Simulation summary

Task: estimate the r2SCAN+U result for V₉Mn₂K₂O₁₇ (space group P1, No. 1).
Answer: formation energy per atom -2.4 eV/atom

Q: What does r2SCAN meta-GGA give for Sc2Hf2B5C (space group P-3m1)?
A: The formation energy per atom is -0.9 eV/atom.